SrPd2ZnGa in I-4m2, neutral Zn vacancy, 25-atom cell | HSE06 | density of states within about 0.4 eV of the Fermi energy 0.365 states/eV per atom
tetragonal LaFeSi3 in I4mm, No. 107 | PBEsol | density of states within about 0.4 eV of the Fermi energy 0.460 states/eV per atom
CoAg in P-3m1, Fe substituting for Co (3-fold site), 25% Fe | WC | density of states within about 0.4 eV of the Fermi energy 0.982 states/eV per atom | spin polarization near EF -65.25 % | cell spin magnetic moment 7.864 Bohr magnetons | largest on-site spin moment 2.686 Bohr magnetons
trigonal Ti5Mo3Al4N4 in P3m1, No. 156 | HSE12s | density of states within about 0.4 eV of the Fermi energy 0.420 states/eV per atom
Ni2PO5 in Fddd, C substituting for P, 1 in 4 | HSE06 (remark: doubtful: the cells may be in different spin or electronic states, so their differences needn't come from the stated change) | density of states within about 0.4 eV of the Fermi energy 0.048 states/eV per atom | spin polarization near EF 21.05 % | cell spin magnetic moment 1 Bohr magnetons | largest on-site spin moment 1.732 Bohr magnetons
LaScAl2 in P4/mmm, Zn substituting for Al, 5% Zn | HSE06 | density of states within about 0.4 eV of the Fermi energy 0.430 states/eV per atom
monoclinic Ta5Fe in C2/m, No. 12 | HSE06 | density of states within about 0.4 eV of the Fermi energy 0.776 states/eV per atom | spin polarization near EF -9.01 % | largest on-site spin moment 2.798 Bohr magnetons
tetragonal Cs5Hg19 in I4/m, No. 87 | HSE06 | density of states within about 0.4 eV of the Fermi energy 0.380 states/eV per atom
Ba2MgAl3Ge4 in C222 | HISS | density of states within about 0.4 eV of the Fermi energy 0.216 states/eV per atom
MoNi3 in P63/mmc, Re substituting for Mo, 1 in 6 | PBEsol | density of states within about 0.4 eV of the Fermi energy 1.111 states/eV per atom
orthorhombic TaNiP in Pnma, No. 62 | TM | density of states within about 0.4 eV of the Fermi energy 0.338 states/eV per atom
tetragonal Ag6InSb in P4/mmm, No. 123 | r²SCAN+rVV10 | density of states within about 0.4 eV of the Fermi energy 0.263 states/eV per atom
cubic Ta3Sn in Pm-3n, No. 223, Al-for-Sn substitution, 1 in 16 | HSE06 | density of states within about 0.4 eV of the Fermi energy 0.775 states/eV per atom
TaN in P-62m | PBEsol | density of states within about 0.4 eV of the Fermi energy 0.112 states/eV per atom
tetragonal Fe4AlSi3 in P4/mmm, No. 123 | r2SCAN | density of states within about 0.4 eV of the Fermi energy 0.450 states/eV per atom
cubic ScCu5 in F-43m, No. 216, Mg-for-Sc substitution, 25% Mg | PBEsol | density of states within about 0.4 eV of the Fermi energy 0.491 states/eV per atom
trigonal Ru2Co3Ni5 in P3m1, No. 156 | LDA | density of states within about 0.4 eV of the Fermi energy 1.335 states/eV per atom | spin polarization near EF -34.74 % | largest on-site spin moment 1.700 Bohr magnetons
B2 PdIn, Sc-for-In substitution, 1 in 16 | PBEsol | density of states within about 0.4 eV of the Fermi energy 0.377 states/eV per atom
hexagonal SrZn5 in P6/mmm, No. 191, Cu-for-Zn substitution (6-fold site), 1 in 30 | r2SCAN | density of states within about 0.4 eV of the Fermi energy 0.375 states/eV per atom
tetragonal FeCoPt2 in I4/mmm, No. 139, neutral Co antisite on the Fe site, 32-atom cell | PBEsol | density of states within about 0.4 eV of the Fermi energy 0.923 states/eV per atom | spin polarization near EF -46.75 % | cell spin magnetic moment 43.53 Bohr magnetons | largest on-site spin moment 3.024 Bohr magnetons
Sc4CSb2 in I4/mmm, neutral Sc vacancy (10-fold site), 35-atom cell | r²SCAN+D3(BJ)-ATM | density of states within about 0.4 eV of the Fermi energy 0.642 states/eV per atom
monoclinic Si7C in Cm, No. 8, Ga-for-C substitution (site 2 of 2), 1 in 4 | LDA | density of states within about 0.4 eV of the Fermi energy 0.145 states/eV per atom
CuNi5Te8 in I-4m2 | r²SCAN+SOC | density of states within about 0.4 eV of the Fermi energy 0.595 states/eV per atom
monoclinic Zr5NbC6 in C2/m, No. 12 | MS0 | density of states within about 0.4 eV of the Fermi energy 0.196 states/eV per atom